{"formula": "reaction N2H4* → NH2NH* + H* on Rh(211) precovered with 1.7 hfac per nm²", "case": "1.78 nm² cell, hfac: hexafluoroacetylacetonate", "xc": "RPBE//rev-vdW-DF2", "remark": "the layer has a lower arrangement that the search missed; the barrier may be too high, as the path starts above the reactants' lowest state; the layer rearranges into a higher form than its reference, and a lower one may exist; the search may have missed a lower arrangement of the layer; the clean surface's cell may differ in width", "energy of the transition state less that on the clean surface, both relative to the gas [eV]": 0.33}
{"formula": "the reaction Ir(CH2CHCH2)3* → Ir(CH2CHCH2)2* + CH2CHCH2* on Ir(111) precovered with 3.7 NH per nm²", "case": "1.61 nm² cell", "xc": "RPBE//rev-vdW-DF2", "remark": "counts from the reactant's rearranged layer; the top may be too high, as its layer is in a higher form than the reactant's; the search may have missed a lower arrangement of the layer; DFT didn't follow the whole path; the saddle is mainly another motion than the bond's breaking; it binds differently on the clean surface; the clean surface's value is doubtful", "energy of the transition state less that on the clean surface, both relative to the gas [eV]": 0.69}
{"formula": "O elimination from adsorbed MoO2(acac)2, giving MoO(acac)2* and O*, on Mo(321) at an Al precoverage of 5.4 nm⁻²", "case": "1.67 nm² cell, acac: acetylacetonate", "xc": "optB88-vdW//rev-vdW-DF2", "remark": "the same calculation in rev-vdW-DF2 missed its lab check on clean surfaces' barriers; the clean surface was searched harder than the layer", "energy of the transition state less that on the clean surface, both relative to the gas [eV]": 1.08}
{"formula": "the reaction CH3CH(CH3)OH* → CH3C(CH3)OH* + H* on Ru(0001) precovered with 1.3 PhEt per nm²", "case": "1.59 nm² cell, PhEt: ethylbenzene", "xc": "RPBE//rev-vdW-DF2", "remark": "the clean surface's cell may differ in width", "energy of the transition state less that on the clean surface, both relative to the gas [eV]": 0.16}